DFT results

[RPBE harmonic vibrations] Ni3Ag/Ni(111) at +2% strain, 277 °C: C-O stretch freq. (CO, top site) = 2013 cm-1
[r2SCAN+rVV10] scandium oxyfluoride [R-3m]: ρ_calc = 4.13 g cm⁻³, formation energy ΔE_cp relative to the most competing phases = 67 meV/atom, E_coh per atom = 6.71 eV atom⁻¹
[r2SCAN] Hf3Si2N6 [P-3m1], (0001) facet: electron work function = 4.83 eV
[PBEsol] C: diamond with 1 S, 2 Si and 1 H added, and 3 C removed, in charge state −1, structure dd04f1: energy relative to the initial configuration = -6.16 eV
[PBE] Al Σ5(210) with Ca and Zn: grain boundary energy (GBE) = -0.203 J m-2, work of separation W_sep = 1.53 J m-2, segregation energy E_seg = -0.822 eV per solute
[the study of a defect (r2SCAN, against HSE06's band edges)] Mg2RuH6 [Fm-3m], Li replacing Mg (LiMg): E_f(defect) at E_F = (E_V + E_C)/2 for the most favorable chemical potentials = 1.11 eV
[PBE] Re2B [I4/mcm], (001) facet: surface energy σ = 2.33 J m-2
[Band-to-band tunnelling model with HSE06 gap and PBE momentum matrix elements] 10 µm thick 4H-SiC layer with a doping concentration of 1 × 10¹⁶ cm⁻³ (remark: an upper limit): common logarithm of the tunnelling current at the onset of breakdown = -20 A/cm²
[r2SCAN+rVV10] beta-cesium lead bromide: ρ_calc = 4.87 g cm⁻³, formation energy ΔE_cp relative to the most competing phases = 19 meV/atom, E_coh per atom = 3.14 eV atom⁻¹ [measured: CsPbBr3 (orthorhombic, Pnma): density 4.87 g/cm³ (300 K)]
[r2SCAN] hexagonal rhenium diboride [P63/mmc]: heat of formation = -0.46 eV atom⁻¹
[r2SCAN+U] spinel NiMn3O8 [P4332]: calculated E_g (direct) = 1.83 eV
[r2SCAN] PaPt3Ge [P4/nmm] (remark: the magnetic order is undecided): magnetic moment = 0.10 μ_B/atom